Computed values

Ga8 Pt3 Y3 (space group C2/m, no. 12) was studied in r²SCAN, where its real part of the relative permittivity at 633 nm equals -1.5 and its imaginary relative permittivity (2nk) at 633 nm equals 25.
Ta1 W2 (space group C2/m, no. 12) was studied in r²SCAN, where its real part of the relative permittivity at 633 nm equals -1.8 and its imaginary relative permittivity (2nk) at 633 nm equals 23.
Within r²SCAN, Mo6 Nb2 V1 W3 (space group Immm, no. 71) is found to have a real part of the relative permittivity at 633 nm of -2.6 and an imaginary relative permittivity (2nk) at 633 nm of 28.
Rh3 Sc1 Zn2 (space group P-3m1, no. 164) was studied in r²SCAN, where its real part of the relative permittivity at 633 nm equals 0.24 and its imaginary relative permittivity (2nk) at 633 nm equals 18.
Au3 Ga5 Y2 (space group P-4m2, no. 115) was studied in r²SCAN, where its real part of the relative permittivity at 633 nm equals 0.53 and its imaginary relative permittivity (2nk) at 633 nm equals 22.
Ir3 Mg2 Ta2 (space group R-3m, no. 166) was studied in r²SCAN, where its real part of the relative permittivity at 633 nm equals 14 and its imaginary relative permittivity (2nk) at 633 nm equals 21.
Within r2SCAN+rVV10, Co1 Pt1 Se4 (space group C2/m, no. 12) is found to have a real part of the relative permittivity at 633 nm of 6.8 and an imaginary relative permittivity (2nk) at 633 nm of 18.
Within r²SCAN, Au1 Zn2 Zr2 (space group P4/mbm, no. 127) is found to have a real part of the relative permittivity at 633 nm of 1.2 and an imaginary relative permittivity (2nk) at 633 nm of 24.
Ge4 Mg4 Sr3 (space group Immm, no. 71) was studied in r²SCAN, where its real part of the relative permittivity at 633 nm equals 23 and its imaginary relative permittivity (2nk) at 633 nm equals 18.
Sb2 Sr1 Zn2 (space group P-3m1, no. 164) was studied in r2SCAN+rVV10, where its real part of the relative permittivity at 633 nm equals 21 and its imaginary relative permittivity (2nk) at 633 nm equals 6.8.
Sc2ZnSn (space group P4/mmm) was studied in r²SCAN, where its real part of the relative permittivity at 633 nm equals 3.4 and its imaginary relative permittivity (2nk) at 633 nm equals 13.
Within r2SCAN+rVV10, C3 O1 Y8 (space group R-3m, no. 166) is found to have a real part of the relative permittivity at 633 nm of 0.78 and an imaginary relative permittivity (2nk) at 633 nm of 8.2.